| Formula | Space group | Functional | C_abs/V of a small sphere in water (400–700 nm) [μm²/μm³] | C_abs/V of a small sphere in water (700–1350 nm) [μm²/μm³] |
|---|---|---|---|---|
| Sr3Zn2In2 | C2/m | DFT-r2SCAN | 33 | 5.4 |